Simulation summary

1. aqueous-phase [Fe(C₅H₁₁NO₂S)(OH)(H₂O)₄]2+, octahedral, sextet, ligand bound by 1 carboxyl O, protonated at amine N; ligand, in any protonation state: L-methioninate: ωB97M-V/SMD//B3LYP-D4 with no outer waters Wiberg bond index between Fe and the carboxyl O of the ligand 0.22, iron–hydroxo Wiberg bond order (WBO) 0.68, smallest Wiberg bond order among the Fe–OH2 bonds 0.20, Fe–H₂O Wiberg bond order (highest value) 0.24